Simulation summary

formula, symmetry, system, theory, remark, result
amorphous HfO2 with 6.7 OH per nm², -, "reaction O-H* + Hf(NMe2)4 → O-Hf(NMe2)3* + HNMe2 (Hf(NMe2)4 = tetrakis(dimethylamido)hafnium) at a full inhibitor layer of 3-hexyne (bound by hexyne + H* → C6H11*; 2.5 per nm²), less one molecule per cell,, 1.19 nm² cell", HSE06-D3(BJ)//r²SCAN+rVV10, not checked against measurements; one patch of a glass that a learned potential made, "apparent activation energy relative to the separated reactants -0.82 eV; reaction barrier from the adsorbed state 0.34 eV; ETS(inhibited) − ETS(uninhibited), each at its best site 1.23 eV; reaction energy from the separated reactants to the adsorbed products -1.83 eV; reaction energy between isolated reactants and isolated products -1.51 eV"
the gas-phase dissociative electron attachment e⁻ + HCOCl → ClCO + H⁻, -, -, r²SCAN-D4//ωB97X-D3(BJ), not checked against measurements, thermochemical threshold Eth(0 K) 3.06 eV
β-Si3N4(0001) with 6.0 NH2 and 6.0 NH per nm², -, "Xe atom (no bond to the surface) of reacted XeF2 (split into Xe (with no bond to the surface), F (with no bond to the surface) and F (on Si)), coverage 0.67 per nm²", HSE06 ΔSCF on r²SCAN+rVV10 geometries, "its lab check passed, but had no case like this; other products may be lower", xenon 3d5/2 ionisation energy referred to the adsorbate-free surface's vacuum level after calibration against a single measured line 674.24 eV
breakdown of Al(CH3)3Cl already adsorbed on Al/Rh-terminated RhAl(110) into Al(CH3)2Cl* and CH3*, -, -, harmonic transition-state theory on rev-vdW-DF2, this method missed its lab check on barriers, "log10(k_rev/s⁻¹) at 300 °C, per site at unit coverages 5.3"
Sn2Li5, "R-3m, #166", crystal structure from r2SCAN, PBEsol + Boltzmann transport with a constant mean free path, the same calculation in r2SCAN missed its lab check, Hall carrier concentration nH at 295 K (from the magnitude of the mean RH) 2.25 ×10²² cm⁻³; Hall mobility per nanometre of carrier mean free path (T = 295 K) 1.16 cm²/(V s)
tetragonal (P42/nmc) ZrO2 with La on 12.5% of the cation sites and compensating vacancies on 3.12% of the O sites, -, "clamped to the polar phase's (001) plane at +2% biaxial strain, in its own lowest orientation, one quasi-random Zr28La4O62 cell", DFT-LDA, "not checked against measurements; the tetragonal cell is distorted, and is tetragonal only on average", smallest pseudocubic lattice constant 5.048 Å; median of the three pseudocubic lattice parameters 5.195 Å; maximum pseudocubic lattice parameter 5.308 Å
amorphous In-Ga-O with In:Ga = 1:2, -, "In atom (neighbours O at 2.10, 2.14, 2.19, 2.23, 2.28 and 2.41 Å; H at 2.05 Å; nearest metal Ga at 3.13 Å; 2.05 Å from the defect) at an O vacancy holding two H (charge +1; as two H on metals; the missing O was bonded to 1 In and 2 Ga; nearest metals Ga at 1.8 Å, In at 2.4 Å, In at 3.1 Å, Ga at 3.3 Å and Ga at 3.4 Å)", HSE06 on r²SCAN geometries, a learned potential made the glass; this form is never the stable one in HSE06, integrated s spin density within the atom's PAW sphere -0.004 electrons; p spin population ρp inside the atom's PAW sphere 0.000 electrons; d-projected spin population within the atomic PAW sphere 0.007 electrons
ZnGaInO4, "P2/m, #10", "vacancy-vacancy pair (VGa–VO), with an ordered cation distribution, O site with local environment 2 Ga + 2 Zn, mean neighbour distance 2.03 Å, net spin moment 1 μB when the charge is +2 and 2 μB when it is +1, in a metastable geometry when it is +1", HISS, one charge is never the lowest (negative U); this method missed its lab check, (2+/+) CTL above the VBM 3.76 eV; (2+/+) CTL below the CBM 0.28 eV
"AlMe2Cl adsorbed on fluorinated rutile TiO2(110), with 5.2 terminal F and 5.2 bridging F per nm²", -, "adsorbed without dissociation, 0.87/nm²", rev-vdW-DF2//r²SCAN+rVV10, "not checked against measurements; the gap nearly closes, so it's sensitive to the cell and method; depends on the slab's thickness; counts from the monomer, though the vapour can be largely dimers; the surface is metastable, as it has a lower form; at best metastable, as a reacted form is lower in r2SCAN+rVV10", "E_slab+ads − E_slab − E_ads,free -1.05 eV"
solid Sn(hmds)(C7H11N2) (C7H11N2 has SMILES CN(C)Cc1ccc[n-]1), -, "molecular solid crystallizing in P21/c, primitive cell containing 4 formula units", r²SCAN+rVV10//rev-vdW-DF2, the same calculation in rev-vdW-DF2 missed its lab check on differences between like compounds, "electronic sublimation energy (no vibrational corrections) 126.8 kJ mol⁻¹; subl. enthalpy (298 K, ΔE_static − 2RT approximation) 121.9 kJ mol⁻¹"
isolated system of one neutral calcium atom and one neutral bismuth atom, -, "energy: CM frame, scattering: classical, potential: repulsive part, state: lowest found", scalar-relativistic LDA, not checked against measurements, diffusion cross section at 100 eV 5.12 Å²; diffusion cross section at 300 eV 3.09 Å²; diffusion cross section at 1000 eV 1.63 Å²; diffusion cross section at 3000 eV 0.845 Å²
pseudomorphic Fe on clean Ti-terminated TiN(111), -, -, RPBE, the same calculation in r2SCAN+rVV10 missed its lab check on wetting; the slab's magnetism may be an artefact, "differential formation energy per atom of monolayer 1, unstrained bulk metal reference (wetting if negative) 0.30 eV; formation energy per atom of monolayer 2 relative to the unstrained bulk metal 0.16 eV; formation energy per atom of monolayer 3 relative to the unstrained bulk metal 0.41 eV; excess surface energy of the monolayer-covered substrate over the bare substrate, bulk-metal reference 0.63 J/m2; mean adatom binding energy in the first ML, gas-phase atom reference (positive = bound) 3.97 eV"
Al3Ti(110)-Al surface carrying an atomic Ti adlayer, -, supercell area of 1.4 nm², optB88-vdW//rev-vdW-DF2, not checked against measurements, "ΔEf per adsorbate at 0.7 nm^-2 vs. Ti(s), mean 0.79 eV"
cleavage of the YCl(NCO)–Cl bond in gas-phase YCl2(NCO), -, -, ωB97M-V//ωB97X-D3(BJ), not checked against measurements, bond dissociation energy at 0 K 5.35 eV
adsorbed TaBr5 + adsorbed Al → adsorbed TaBr4 + adsorbed AlBr on Al-terminated Al3Ta(110), -, -, harmonic transition-state theory on RPBE//rev-vdW-DF2, "the saddle has no imaginary mode on a rigid slab; a lower path, on which other bonds change too, may exist; further bonds break past the saddle", "log10(kf/s⁻¹) at 200 °C, per site at unit coverages 3.8; log10(kf/s⁻¹) at 300 °C, per site at unit coverages 5.3; log10(kf/s⁻¹) at 400 °C, per site at unit coverages 6.3"
a single N adatom on graphene, -, -, DFT (PBEsol), not checked against measurements, adsorption energy referenced to the isolated gas-phase atom (negative if bound) -1.219 eV
N on O's site in amorphous In2O3, -, mean over 3 sites with 3 In around the replaced O, HSE06 hybrid DFT, "a learned potential made the glass; not checked against measurements, and a related check on crystals missed; the sites that gave a value needn't be typical", "reaction energy for filling the oxygen vacancy with ½N2 (charge state 0 → -1, Fermi level at the CBM, negative if favorable) 1.48 eV; reaction energy for filling the oxygen vacancy with ½N2 (charge state +2 → -1, Fermi level at the CBM, negative if favorable) 2.50 eV"
the reaction TaI5(g) + 2 SiHCl3(g) + 9/2 H2(g) → TaSi2(s) + 6 HCl(g) + 5 HI(g), -, -, CCSD(T) with measured sublimation enthalpies and rev-vdW-DF2's formation energy of the solid, -, 298 K reaction enthalpy 5.83 eV
Hf-site Y in O-enriched Mo(110)/m-HfO2(010)/Mo(110) (+5.6 O/nm²), -, "in m-HfO2, 3.0 Å from the outermost atomic plane of the electrode at interface 1, coordinated by 7 O, 9.4×10¹³ cm⁻²", LAK, one site in one model; includes another atom's leaving its site; not checked against measurements, formation energy at the electrode's Fermi level (against hcp Y and hcp Hf) 0.03 eV
unimolecular decomposition Mo(CO)(N2)⁻ → CO + Mo(N2)⁻ in vacuum, -, -, ωB97M-V//ωB97X-D3(BJ), not checked against measurements; a ground state's spin is unsure; spin-contaminated, ΔE_diss(0 K) 1.08 eV
amorphous In-Zn oxide (In:Zn = 1:2), -, "Zn atom (bonded to 4 O; to 5 O without the defect; 3.31 Å from the defect) at an O vacancy holding one H (charge -1; as H on metal; the missing O was bonded to 2 In and 2 Zn; nearest metals Zn at 1.9 Å, Zn at 2.0 Å, In at 2.2 Å, In at 2.4 Å and Zn at 3.3 Å)", r2SCAN meta-GGA, "not checked against measurements; a learned potential made the glass; it may ionize in a larger cell; metals trap two of the electrons, and in HSE06 such forms are almost never as stable as charge +1; without the cell's charged background, about 0.2 eV higher per unit of positive charge; with the core hole its sign may differ", "Zn 1s binding energy shift in the initial-state approximation, relative to the Zn mean in the pristine film 0.18 eV; Zn 1s BE shift (initial state only, same atom, defective minus pristine) 0.18 eV"
hexagonal ZnO (P63mc) with B substituting for 6.25% of the Zn atoms (2.6×10²¹ cm⁻³), -, "periodic arrangement of neutral dopant atoms, cell size and shape as in the undoped r2SCAN bulk", r2SCAN meta-GGA, not checked against measurements, mean linear eigenstrain of the cell -1.056 %; relative change in lattice parameter c on relaxing the cell -1.234 %; fractional change in lattice spacing normal to c if the supercell were relaxed -0.967 %; (Δa/a)/N_dopant -3.99 Å^3; calculated bandgap variation arising from impurity-induced lattice strain alone 0.050 eV
"Ru(0001), with a quarter layer of O in hcp hollows (2×2)", -, "surface Ru atom (bonded to O and 9 Ru, and to 2 C of the adsorbate; 0.9 Å below the adsorbate-free surface's top heavy atom; one of 3 alike) beside intact adsorbed benzene, coverage 0.99 per nm²", r²SCAN ΔSCF on r²SCAN+rVV10 geometries, "its lab check passed, but had no case like this", "Fermi-referenced Ru 3d5/2 XPS binding energy calibrated to a single measured peak 280.07 eV; ruthenium 3d5/2 core-electron binding energy shift (ΔCEBE) from the same level in the substrate 0.07 eV; Ru 3d5/2 core-level shift excluding final-state screening, relative to the same line of the substrate 0.05 eV; Ru 3d5/2 final-state shift vs. the substrate line 0.02 eV"
"AlMe2Cl adsorbed on Si0.5Ge0.5(100)-(2×1), with one H on each dimer atom", -, "coverage 0.82 per nm², intact", rev-vdW-DF2//r²SCAN+rVV10, not checked against measurements; one random arrangement of the alloy, adsorption energy relative to ½ [AlMe2Cl]2 0.04 eV
the aqueous cleavage of the Si-N bond of Si(OH)3-NHSi(OH)3 (a cluster model of silicon nitride) by OH⁻, -, "3 further explicit waters, etchant at 1 mol/L, associative path", ωB97M-V/SMD//B3LYP-D4, this method missed its lab check; the change with temperature is unreliable; ωB97M-V's Si-N barriers are far below those from measured etch rates, "ΔG‡(80 °C, largest rise from reactants or any earlier minimum) 48.6 kJ mol⁻¹; log₁₀(k_TST/s⁻¹) per bond (80 °C, [etchant] = 1 M) 5.7"
amorphous In-Ga-O with In:Ga = 3:1, -, "In atom (with a share of the trapped electrons; neighbours O at 2.20, 2.22, 2.32 and 2.45 Å; nearest metal In at 3.05 Å; 3.1 Å from the defect) at interstitial H (charge -1; as a hydroxyl; nearest metals In at 2.6 Å, Ga at 2.6 Å, In at 2.8 Å, In at 2.8 Å and In at 3.1 Å)", HSE06 on r²SCAN geometries, "such values missed their lab check, which had only other elements; a learned potential made the glass; it may ionize in a larger cell; metals trap two of the electrons, and in HSE06 such forms are almost never as stable as charge +1; includes a lasting rearrangement of the glass; the sign means little, as η is near 1", ¹¹⁵In NQCC (C_Q) 244 MHz; asymmetry parameter η of the electric field gradient tensor 0.95
Sb adatom on freestanding monolayer β-antimonene, -, -, r²SCAN+rVV10, such values missed their lab check, (+/0) CTL above the VBM -0.33 eV; (+/0) CTL below the CBM 1.83 eV; ε(+1/0) vs. vacuum -5.40 eV; (0/-) CTL above the VBM 1.17 eV; (0/-) CTL below the CBM 0.33 eV; ε(0/-1) vs. vacuum -3.90 eV
amorphous In-Ga-O with In:Ga = 1:1, -, "O atom (bonded to 4 In; 2.76 Å from the defect) at an O vacancy (charge +2; the missing O was bonded to 3 In; nearest metals In at 1.9 Å, In at 2.3 Å, In at 2.4 Å, In at 3.1 Å and Ga at 3.2 Å)", r2SCAN meta-GGA, such values missed their lab check; a learned potential made the glass, ¹⁷O quadrupole coupling C_Q (eQV_zz/h) 1.69 MHz; asymmetry parameter η of the electric field gradient tensor 0.75
tungsten ad-atom on a single freestanding sheet of 2H-phase WSe2, -, -, rev-vdW-DF2, the same atoms are lower as another defect; not checked against measurements, formation energy of the neutral defect relative to bulk bcc W 6.09 eV; formation energy at q = 0 under tungsten-rich conditions 6.09 eV; formation energy at q = 0 under selenium-rich conditions 7.57 eV
"CaTiO3 (perovskite, 8 f.u. cell, 4 Zr in place of Ti)", -, "single SQS, zero stress, space group P1, pseudocubic axes with a ≤ b ≤ c", DFT-LDA, "not checked against measurements; the cell is polar, so this may be a frozen ferroelectric's response; includes local shifts around the defects", ionic polarization P_ion (nominal charges) 7.5 μC/cm²
amorphous In-Ga-Zn oxide (In:Ga:Zn = 2:1:1), -, "Zn atom (bonded to 5 O at 1.93 to 2.21 Å), defect-free, quenched sample 5", LAK on r²SCAN geometries, such values missed their lab check; a learned potential made the glass, nuclear quadrupole coupling constant C_Q of ⁶⁷Zn -26.3 MHz
bare Cu(111) as against amorphous HfO2 with 6.7 × 10¹⁴ OH/cm², -, "initial uptake of tetrakis(tert-butoxo)hafnium after the inhibitor 3-hexyne (100 Pa; a full layer wherever it stays), precursor gas at 10 Pa", transition-state theory on r²SCAN+rVV10 (no better than guessing on published processes), "this method missed its lab check on sticking probabilities; first steps on ideal surfaces, not a film's selectivity; one patch of a glass that a learned potential made; this approach missed its lab check on selectivity; uptake on Cu(111) is rough", log10 of the uptake rate ratio of Cu(111) to HfO2 at 250 °C -22.6; log10 of the uptake rate ratio of Cu(111) to HfO2 at 350 °C -20.4